Simulation summary

compound; symmetry; case; functional; remark; result
PtAl2; Fm-3m; fluorite-type structure, in biaxial tension in (100), equal strains in the plane, free along its normal; r²SCAN; past the first instability in r2SCAN; "mean in-plane Cauchy stress at a biaxial strain of 12% 18.5 GPa; mean in-plane Cauchy stress at a biaxial strain of 14% 20.1 GPa; mean in-plane Cauchy stress at a biaxial strain of 16% 21.5 GPa; mean in-plane Cauchy stress at a biaxial strain of 18% 22.6 GPa; mean in-plane Cauchy stress at a biaxial strain of 20% 23.4 GPa; mean in-plane Cauchy stress at a biaxial strain of 22% 23.8 GPa"
m-zirconium dioxide; -; Nᵢ, net spin 1 μB at charge +2 and 0 μB at charge +1; r²SCAN; this method missed its lab check; "ε(+/2+) − Ev 1.31 eV; Ec − ε(+/2+) 2.84 eV"
adsorbate-free CoSi₂(111) cut to expose an intact Si-Co-Si sandwich layer; -; "surface Co atom (bonded to 7 Si, and to W of the adsorbate; 0.4 Å below the adsorbate-free surface's top heavy atom) beside intact adsorbed WCl5, coverage 0.91 per nm²"; RPBE ΔSCF on r2SCAN+rVV10 geometries; "its lab check passed, but had no case like this; may be in another magnetic state; its calibration, in a metal, may not carry over; at best metastable, as a reacted form is lower"; Co 2p3/2 binding energy (referenced to the Fermi level, calibrated to one measured line) 778.69 eV
CH₃CH(CH₃)OH(ads) on Rh(111) (1.9 CH3C5H4/nm² preadsorbed); -; 1.57 nm² cell; r2SCAN+rVV10//rev-vdW-DF2; "the same calculation in rev-vdW-DF2 missed its lab check on clean surfaces; the slab's lower magnetic state isn't used"; adsorption energy ΔE_ads (exothermic negative) -0.85 eV
Al (aluminum); Fm3̄m; Si impurity on the (111) surface, unreconstructed, with the B step (close-packed, with a triangular microfacet), on the vicinal (332) surface with terraces 13.1 Å wide, one Si per 8.5 Å of step, with Si attached to the step as an adatom; GGA-PBEsol; converged only to about 0.04 eV; work function change relative to the clean surface 0.08 eV
vacant O site near the boundary between non-crystalline HfO₂ and non-crystalline SiO₂ (model 2); -; 2.6 Å into the amorphous HfO2 from interface 1, total charge 0, reaction: the O vacancy + H2 → 2 H on its cations; r²SCAN; "one path at one site in one model; not checked against measurements"; "energy of the reaction-path starting point relative to the neutral site and H₂ at infinite separation 0.61 eV; ETS relative to neutral site + H₂(g) 1.23 eV"
a single Bi adatom on bare C54-TiSi2(001); -; including any reaction with the surface; RPBE; "the same calculation in r2SCAN+rVV10 missed its lab check; it reacts with the surface, and a lower structure may well be missing; the thin slab distorts; the surface is metastable, as it has a lower form"; E_bind vs. free atom (> 0 if bound) 3.00 eV
Si₂Ge-back-bonded Ge dangling bond near the interface of SiO₂ with strain-free Si₀.₅Ge₀.₅(001); -; 0.9 Å into the Si0.5Ge0.5 from interface 1, total charge 0, reaction: Ge• + HF → Ge-F + H; HSE; "one path at one site in one model; not checked against measurements"; reaction energy for infinitely separated reactants and products 1.10 eV
WSe2; -; recoiling W atom, 2H polytype, bonded to 6 Se, 150-atom cell at 0 K, at r2SCAN+rVV10's lattice, kicked about 3° off [-1010], 38° from pointing at a bonded neighbour, on a line that passes 1.6 Å from the W atom 2.9 Å ahead, one trajectory after a recoil of 42.8 eV; r2SCAN molecular dynamics; -; "t(E_pot,max) 106.1 fs; distance between the recoiling atom and its original site at the time of maximum PE 3.04 Å; minimum Se–Se distance reached in the cell 2.04 Å; d_min(Se–W) reached in the cell 1.90 Å; minimum W–W distance reached in the cell 1.98 Å"
bare 2×2-reconstructed Si(111) containing adatoms and rest atoms, following iodine adsorption to 10.4 × 10¹⁴ cm⁻²; -; removal of one surface atom as SiI3(g), 1.53 nm² cell; rev-vdW-DF2//r2SCAN+rVV10; "not checked against measurements; a rebuilt layer, which a real surface needn't reach; an upper bound"; removal energy of the most easily removed site found, with surface species providing any ligands 0.86 eV
TiN(111) with a complete O monolayer at the would-be N positions and 1/3 ML of H bound to O; -; "C atom (in C12H35HfN4; bonded to 3 H and N; one of 4 alike) of reacted Hf(NEtMe)4 (turned into C12H35HfN4 (with H3 from the slab, on O)), coverage 0.62 per nm²"; r2SCAN ΔSCF on r2SCAN+rVV10 geometries; "not checked against measurements; an idealized termination; other products may be lower"; initial-state part of the C 1s shift (relative to C bonded to 3 H and N in gaseous Hf(NEtMe)4, a mean over 4 such atoms, after adding the adsorbate-free surface's work function) 1.25 eV
hydroxylated α-cristobalite SiO₂(101) (single silanols, 4.9 OH/nm²); -; band of the umbrella of CH3 bonded to N (6 modes per cell) at the reacting site after the step O-H* + Mo(NMe2)4 → O-Mo(NMe2)3* + HNMe2, 1.6 nm² cell; rev-vdW-DF2; "such values missed their lab check in r2SCAN+rVV10; the product may have lower forms"; harmonic vibrational frequency (intensity-weighted average) 1386 cm⁻¹
Cu (copper); Fm3̄m; Brᵢ, most stable site, Br next to 6 Cu, host Cu displaced off the lattice sites, Br taken from HBr with release of H2; r²SCAN; "not checked against measurements; the small cell strains the interstitial, raising its energy"; "solution energy E_sol excluding zero-point energy 6.02 eV; ZPE-corrected solution energy 6.03 eV"
Mg3CdTe4; P-43m; Re on Cd's site, an ordered alloy; r2SCAN+rVV10 with HSE06 band edges; "spin-orbit coupling matters here, and is left out; less sure for a partly filled d or f shell; a charge may not be stable; an unsure finite-size correction; the host's gap may be too narrow"; "ε(2+/3+) − Ev 0.07 eV; Ec − ε(2+/3+) 2.68 eV"
In dangling bond (back-bonded to two P and one O) near the HfO₂/In-terminated InP(001) interface; -; 1.0 Å into the InP from interface 2, the lower cation-terminated (001) face of InP against HfO2, Fermi level at the VBM of InP, against H2 molecules; r²SCAN; "one site in one model; the carrier is trapped on other atoms nearby; not checked against measurements"; defect formation energy at charge -1, measured from the H-passivated configuration of the site 1.67 eV
amorphous indium gallium zinc oxide with an atomic ratio of In:Ga:Zn = 1:1:2; -; "In atom (bonded to 5 O; 3.10 Å from the defect) at interstitial H (charge -1; as H on metal; nearest metals Ga at 1.7 Å, Zn at 2.2 Å, In at 2.2 Å, Zn at 2.8 Å and In at 3.1 Å)"; LAK on r2SCAN geometries; "such values missed their lab check, which had only other elements; a learned potential made the glass; usually not the lowest form at this charge; the sign means little, as η is near 1"; ¹¹⁵In NQCC (C_Q) -194 MHz
zinc-blende boron nitride; -; (C_{B}–V_{N}) defect complex, charge +1, spin 1/2, about C3v symmetry; DD-PBE0 on HSE06 geometries; -; "total spin population on the B atoms 0.32 electrons; total spin population on the C atoms 0.56 electrons; total spin population on the N atoms 0.13 electrons"
amorphous indium gallium zinc oxide with an atomic ratio of In:Ga:Zn = 1:2:1; -; "Zn atom (with a share of the trapped electrons; neighbours O at 1.94, 1.97 and 2.04 Å; nearest metal In at 2.66 Å; 1.74 Å from the defect) at an O vacancy (charge 0; the missing O was bonded to 2 In, 1 Ga and 1 Zn; nearest metals Zn at 1.7 Å, In at 2.1 Å, In at 2.1 Å, Ga at 2.5 Å and In at 3.3 Å)"; HSE06 on r2SCAN geometries; "such values missed their lab check; a learned potential made the glass; the sign means little, as η is near 1"; "⁶⁷Zn quadrupole coupling constant (C_Q) -9.6 MHz; quadrupolar asymmetry parameter ηQ 0.96"
TaB₂ (tantalum diboride); P6/mmm; one added atom of niobium, having taken the site of one Ta, which it pushed off; r²SCAN; -; "local magnetic moment on Nb 0 Bohr magnetons; V_rel 33.1 Å^3; shortest Nb-B interatomic distance 2.18 Å"
Se-doped GaAlAs₂ (P-4m2, 1.4×10²¹ cm⁻³, 6.25% of As sites substituted); -; ordered alloy, periodic array of neutral dopants, at the undoped r2SCAN lattice, no spin-orbit coupling; LAK on r2SCAN geometries; "not checked against measurements; the sampled k-points may miss some valleys"; Fermi energy measured from the bottom of the conduction band 0.482 eV
Mo₃Si (trimolybdenum silicide); Pm3̄n; unsupported (100) film with a thickness of 1.41 nm, made, 11 atomic layers, both faces Mo/Si-terminated, 300 K, current along the more conductive in-plane <100> axis; PBEsol on rescaled r2SCAN geometries; not checked against measurements; "conductance per unit width in the ballistic limit (Fermi energy shifted by -0.2 eV) 11.1 G₀/nm; conductance per unit width in the ballistic limit (Fermi energy shifted by -0.1 eV) 12.6 G₀/nm; conductance per unit width in the ballistic limit (Fermi energy shifted by +0.1 eV) 13.0 G₀/nm; conductance per unit width in the ballistic limit (Fermi energy shifted by +0.2 eV) 12.9 G₀/nm"
hydroxylated anatase TiO2(001), with 4.7 terminal OH per nm²; -; "F atom (bonded to Si, and to Ti of the surface; one of 2 alike) of intact adsorbed SiF4, coverage 0.78 per nm²"; r2SCAN+rVV10; the real surface's full reconstruction is left out; "bond length d(F-Si) 1.73 Å; F–Ti(surf) bond length 2.18 Å; height z (z = 0 at the top heavy atom of the adsorbate-free surface) 0.5 Å"
CoF2(110); -; reaction Co* + 2 F* + 2 HCl(g) → Co vacancy + CoCl2(g) + 2 HF(g) at a top Co atom (originally bonded to 5 F), 1.25 nm² cell; RPBE//r2SCAN+rVV10; "r2SCAN+rVV10 missed its lab check on which materials etch; its electronic state is in doubt"; ΔE_overall per atom removed 0.98 eV
C on Si's site near the interface of nitrided SiO2 on the polar faces of 4H-SiC; -; 3.9 Å into the 4H-SiC from interface 2, the C face, (000-1), of 4H-SiC against nitrided SiO2, at a site bonded to 4 C, Fermi level at the VBM of 4H-SiC, against graphite and Si; HISS; "one site in one model; not checked against measurements"; "E_f (q = +1) 4.33 eV; E_f (q = 0) 4.36 eV; E_f (q = -1) 8.48 eV; E_f (q = -2) 11.93 eV"
GaSb (gallium antimonide); F4̄3m; Sb PKA, bonded to 4 Ga, 144-atom cell at 0 K, kicked along [0.75 0.4 1], 54° from pointing at a bonded neighbour, on a line that passes 1.4 Å from the Sb atom 4.1 Å ahead, one trajectory after a recoil of 13.1 eV; PBEsol on r2SCAN geometries; not checked against measurements; excess potential energy ΔE_pot over the pristine lattice at the trajectory's highest-energy snapshot 9.72 eV
amorphous indium gallium zinc oxide with an atomic ratio of In:Ga:Zn = 1:4:1; -; "O atom (bonded to 2 Ga and 1 Zn; to 1 In, 2 Ga and 1 Zn without the defect; 2.62 Å from the defect) at interstitial H (charge -1; as a hydroxyl; nearest metals Ga at 2.5 Å, Zn at 2.7 Å, In at 2.7 Å, Ga at 3.0 Å and In at 3.0 Å)"; HSE06 on r2SCAN geometries; "such values missed their lab check; a learned potential made the glass; it may ionize in a larger cell; metals trap two of the electrons, and in HSE06 such forms are almost never as stable as charge +1; includes a lasting rearrangement of the glass"; C_Q(¹⁷O) 5.83 MHz
isolated Cr adatom at the B-type step (triangular microfacet) on Ag(111); -; -; transition-state theory on PBEsol with r2SCAN+rVV10's prefactor; "the same calculation in r2SCAN+rVV10 missed its lab check on barriers; only a scale, as the barrier is under 3 kT"; "terrace diffusion hop rate per path at 25 °C 3.4e+11 s⁻¹; terrace diffusion hop rate per path at 100 °C 4.6e+11 s⁻¹; terrace diffusion hop rate per path at 250 °C 6.6e+11 s⁻¹; terrace diffusion hop rate per path at 400 °C 8e+11 s⁻¹"
gas-phase dissociative ionization e⁻ + Ge(hmds)(OH) → Ge(hmds) + OH⁺ + 2 e⁻; -; hmds: bis(trimethylsilyl)amido; r2SCAN-D4//ωB97X-D3(BJ); not checked against measurements; minimum energy thermochemically required for the reaction at 0 K 17.27 eV
amorphous Ga-Zn oxide (Ga:Zn = 2:1); -; "Ga atom (bonded to 4 O; 3.28 Å from the defect) at an O vacancy with one H 2.8 Å away (charge -1; as H on metal; the missing O was bonded to 2 Ga and 1 Zn; the metals nearest to the vacant site are Ga at 1.5 Å, Ga at 1.5 Å, Zn at 2.6 Å, Ga at 3.5 Å and Zn at 3.5 Å)"; r²SCAN; "not checked against measurements; a learned potential made the glass; metals trap two of the electrons; without the cell's charged background, about 0.2 eV higher per unit of positive charge; with the core hole its sign may differ"; "Ga 1s XPS binding energy shift (initial-state approximation) referenced to the mean of all Ga sites in the defect-free film -0.44 eV; Ga 1s BE shift (initial state only, same atom, defective minus pristine) -0.24 eV"
Si–Si bond scission in SiH₂(OH)-SiH₃ (Si cluster model) by aqueous F⁻ in the presence of NH₄⁺; -; 3 further explicit waters, etchant at 1 mol/L, its parts already together, associative path; LC-ωPBE-D3(BJ)/SMD//B3LYP-D4; this method missed its lab check; "effective activation Gibbs energy at 25 °C (maximum rise above the lowest preceding minimum, reactants included) 75.8 kJ/mol; lg(k/s⁻¹) per bond from Eyring theory at 25 °C and c(preassociated etchant) = 1 mol/L -0.5"
Nb((CH₃)₃CN)(N(CH₃)₂)3 + CH₃OH → Nb((CH₃)₃CNH)(N(CH₃)₂)3(CH₃O) (addition, gas phase); -; -; ωB97X-D3(BJ); -; "d(H–O) of the broken bond in the product 3.71 Å; Mayer bond order of the broken H-O bond in the product 0.00; new Nb–O bond length in the product 1.92 Å; Mayer bond order (MBO) of the newly formed Nb–O bond in the product 0.82; new H–N bond length in the product 1.01 Å; Mayer bond order (MBO) of the newly formed H–N bond in the product 0.92"
amorphous InGaZnO₄ slab bearing 6.9 OH per square nanometer of surface; -; "band of the In-O stretch of O bonded to Ga, In and Sn (mixed with the Sn-O stretch of O bonded to Ga, In and Sn; one mode per cell) at the reacting site before the step O-SnMe3* + H2O → O-SnMe2(OH)* + CH4 (earlier: SnMe4 binds at O-H and loses Me as CH4), 1.2 nm² cell"; GGA-PBEsol; "not checked against measurements; one small patch, and a learned potential made the glass; rough, from few k-points"; IR intensity per cell summed over both in-plane directions 300 km/mol